We ran r2SCAN with HSE06 band edges on lanthanum on the barium site (La_{Ba}) in Sr₄Ba₃O₇ (Immm) (under growth conditions most conducive to the defect, on the 2a site at (0, 0, 0)) (remark: further charges may be stable) and found that its defect formation energy at the valence band maximum (q = +1) is -3.68 eV and its defect formation energy at the valence band maximum (q = 0) is 0.17 eV. We ran r2SCAN with HSE06 band edges on a silicon-on-niobium antisite (Si_{Nb}) in K₄Nb₈SiO₃₄P₄ (P4̄m2) (4i site, fractional coordinates 0.32, 0.32, 0.5, growth regime where this defect forms most readily) (remark: By its imaginary polar vibration the perfect crystal would distort at 0 K, and these numbers are for the undistorted form) and found that its defect formation energy at the valence band maximum (q = -1) is 2.92 eV. When aluminum on the germanium site (Al_{Ge}) in melilite-type MgBa₂Ge₂O₇ (growth conditions giving the lowest defect formation energy) is calculated with r2SCAN with HSE06 band edges, the defect formation energy at the valence band maximum (q = 0) is 2.11 eV and the defect formation energy at the valence band maximum (q = -1) is 3.63 eV. We ran r2SCAN with HSE06 band edges on gadolinium on the hafnium site (Gd_{Hf}) in TiHf₃O₈ (I4̄2m) (under growth conditions most conducive to the defect, on the 2a site at (0, 0, 0)) and found that its defect formation energy at the valence band maximum (q = -1) is 2.55 eV. We ran r2SCAN with HSE06 band edges on a missing calcium atom (v_{Ca}) in ZrHfCa₂O₆ (P2₁/c) (growth conditions giving the lowest defect formation energy) (remark: further charges may be stable) and found that its defect formation energy at the valence band maximum (q = +4) is 1.35 eV and its defect formation energy at the valence band maximum (q = +3) is 1.13 eV. We ran r2SCAN with HSE06 band edges on interstitial N in Ca3AlN3 (P21/c) (in the growth that favours it most) (remark: further charges may be stable) and found that its defect formation energy at the valence band maximum (q = +3) is 0.53 eV and its defect formation energy at the valence band maximum (q = +2) is 1.29 eV. We ran r2SCAN with HSE06 band edges on potassium on the barium site (K_{Ba}) in Hf₂BaO₅ (C2/m) (under growth conditions most conducive to the defect, on the 2a site at (0, 0, 0)) (remark: further charges may be stable) and found that its defect formation energy at the valence band maximum (q = 0) is 0.75 eV. When interstitial H in ZnO (F-43m) (in the growth that favours it most) is calculated with r2SCAN with HSE06 band edges, the defect formation energy at the valence band maximum (q = +1) is -0.73 eV. We ran r2SCAN with HSE06 band edges on the palladium self-interstitial (Pdᵢ) in Pd₂La₂O₅ (P4₂/m) (growth conditions giving the lowest defect formation energy) (remark: further charges may be stable) and found that its defect formation energy at the valence band maximum (q = +2) is 0.58 eV. We ran r2SCAN with HSE06 band edges on interstitial Bi in Bi2Mo3O12 (P21/c) (in the growth that favours it most) (remark: further charges may be stable) and found that its defect formation energy at the valence band maximum (q = +1) is -0.58 eV. We ran r2SCAN with HSE06 band edges on Gd on Ti's site in Al4TiO8 (C2/m) (in the growth that favours it most) (remark: further charges may be stable) and found that its defect formation energy at the valence band maximum (q = 0) is 3.82 eV and its defect formation energy at the valence band maximum (q = -1) is 5.43 eV. When Al on Ti's site in Ba4PtTi2O10 (Cmce) (in the growth that favours it most) is calculated with r2SCAN with HSE06 band edges, the defect formation energy at the valence band maximum (q = 0) is 0.70 eV and the defect formation energy at the valence band maximum (q = -1) is 1.56 eV. When N on O's site in K-phase YSiO2N (C2/c) (site 8f at 0.16 0.48 0.7, in the growth that favours it most) is calculated with r2SCAN with HSE06 band edges (remark: By its imaginary polar vibration the perfect crystal would distort at 0 K, and these numbers are for the undistorted form), the defect formation energy at the valence band maximum (q = 0) is 2.39 eV. When W on Ta's site in Li8Ta2O9 (P-1) (site 2i at 0.24 0.13 0.64, in the growth that favours it most) is calculated with r2SCAN with HSE06 band edges, the defect formation energy at the valence band maximum (q = +1) is -3.46 eV, the defect formation energy at the valence band maximum (q = 0) is 0.85 eV, the defect formation energy at the valence band maximum (q = -1) is 5.88 eV, the defect formation energy at the valence band maximum (q = -2) is 11.02 eV and the defect formation energy at the valence band maximum (q = -3) is 16.84 eV. When aluminum on the zinc site (Al_{Zn}) in α-zinc pyrovanadate (growth conditions giving the lowest defect formation energy) is calculated with r2SCAN with HSE06 band edges (remark: further charges may be stable), the defect formation energy at the valence band maximum (q = 0) is 0.83 eV. We ran r2SCAN with HSE06 band edges on the germanium self-interstitial (Geᵢ) in orthorhombic magnesium germanium nitride (growth conditions giving the lowest defect formation energy) (remark: further charges may be stable) and found that its defect formation energy at the valence band maximum (q = +4) is -1.85 eV and its defect formation energy at the valence band maximum (q = +3) is 0.50 eV.